DFT results

(101) surface of α-cristobalite SiO₂ with 4.9 Q³ silanols/nm², band of the wag of CH2 bonded to two C (mixed with the C-C stretch of CH bonded to two C and Ru; bend of CH bonded to two C and Ru; one mode per cell) at the reacting site before the step O-Ru(EtCp)* + N2H4 → O-Ru(NHNH2)* + EtCpH (earlier: Ru(EtCp)(dmpd) binds at O-H and loses dmpd as Hdmpd; dmpd = 2,4-dimethylpentadienyl), 1.6 nm² surface cell by DFT (PBEsol) (remark: not checked against measurements; another conformer than in r2SCAN+rVV10; rough, from few k-points) => IR intensity per cell summed over both in-plane directions 9.2 km/mol
bare (0001) surface of β-Si₃N₄, band of the C-C stretch of CH3 bonded to C (mixed with the N-C stretch of CH3 bonded to N; the 2nd highest in wavenumber of 3 such; 2 modes per cell) at the reacting site after the step Hf(NEtMe)4 → Hf(NEtMe)3* + NEtMe*, 1.5 nm² surface cell by DFT (PBEsol) (remark: not checked against measurements; the product may have lower forms; rough, from few k-points) => IR intensity per cell summed over both in-plane directions 32 km/mol